Compound & Case & Method & Remark & Result \\
\hline
aqueous [BiCl2(OH)(H2O)2] & distorted square pyramidal, singlet & ωB97M-V/SMD//B3LYP-D4 with no outer waters & - & HOMO energy -9.778 eV; lowest unoccupied molecular orbital (LUMO) energy (state may be diffuse) 0.563 eV; solvation energy from a continuum solvent model -184.6 kJ/mol; dipole magnitude 17.70 D \\
hydroxylated β-Ga$_2$O$_3$(010) surface with 5.8 terminal and 5.8 bridging OH groups per nm² & - & r²SCAN ΔSCF on r²SCAN+rVV10 geometries & its lab check passed, but had no case like this & O 1s binding energy (interior line, about 6 Å deep, referenced to the vacuum level, calibrated to one measured line) 535.74 eV \\
a-InGaZnO (In:Ga:Zn = 1:1:4) & Zn atom (bonded to 4 O at 1.95 to 2.08 Å), defect-free, quenched sample 1 & DFT (r2SCAN) & such values missed their lab check; a learned potential made the glass & ⁶⁷Zn quadrupolar coupling constant C_Q 19.6 MHz; η$_Q$ 0.85 \\
a-InGaZnO (In:Ga:Zn = 4:1:1) & O atom (bonded to 3 In and 1 Zn at 2.02 to 2.25 Å), defect-free, quenched sample 4 & DFT (r2SCAN) & such values missed their lab check; a learned potential made the glass & ¹⁷O quadrupolar coupling constant C_Q 1.50 MHz; η$_Q$ 0.64 \\
a-SiO$_2$ (4.1 OH/nm²) & band of the O-H stretch of weakly hydrogen-bonded OH bonded to Si (the lower in wavenumber of 2 such; one mode per cell) at the reacting site before the step O-H* + O-MoCl4* → (O)2MoCl3* + HCl (earlier: MoCl5 binds at O-H and loses Cl as HCl), 1.5 nm² cell & r²SCAN+rVV10 & one small patch, and a learned potential made the glass & ⟨d⟩ of the stretching bonds 0.972 Å; bond-parallel Cartesian force constant k$_∥$ between the two bonded atoms 43.9 eV/Å²; d(H···Cl) 2.23 Å \\
bulk GaAs (F-43m) in which 3.12% of the arsenic sites are occupied by tellurium (impurity density 6.9×10²⁰ cm⁻³) & periodic array of neutral dopants, at the undoped r2SCAN lattice, no spin-orbit coupling & HSE06 on r²SCAN geometries & this method missed its lab check & shift of the absorption onset to higher energy on filling the rigid bands of the undoped host with as many electrons 0.795 eV; optical mass for the same number of electrons added to the frozen bands of the undoped host 0.196 m0; unscreened plasmon energy of the undoped host at matched electron density in the rigid-band approximation (RBA) 2.20 eV \\
pristine Ru(0001) & C atom (in CO; bonded to O, and to Ru of the surface) of reacted CoCp(CO)2 (split into C6H5CoO (on Ru) and CO (on Ru)), coverage 0.99 per nm² & RPBE ΔSCF on r²SCAN+rVV10 geometries & its lab check passed, but had no case like this; other products may be lower & C 1s core-level binding energy (CLBE, Fermi-level reference, aligned to one measured peak) 285.47 eV \\
amorphous Ta$_2$O$_5$ surface with an OH density of 4.7 nm⁻² & reaction C5H13O2Si* + H2O → C5H14O3Si + H* at a full inhibitor layer of trimethoxy(propyl)silane (bound by Si(nPr)(OMe)3 + H* → SiC5H13O2* + CH4O; 1.6 per nm²), 1.27 nm² cell & ωB97M-V//r²SCAN+rVV10 & r2SCAN+rVV10 missed its lab check on layers' densities and losses; one patch of a glass that a learned potential made; other bonds change too; the slab has a lower form & activation barrier from the adsorbed state 2.54 eV; transition-state level, with the zero of energy at the separated reactants 2.04 eV; E(adsorbed products) − E(separated reactants) -0.27 eV; reaction energy to the fully separated products, referenced to the separated reactants 1.57 eV; desorption energy E$_{des}$ of the gas-phase product 1.84 eV \\